[DFT-r2SCAN] YZn2Al (space group Cmcm): permittivity at 633 nm (ε1) = -2.0, permittivity at 633 nm (ε2) = 10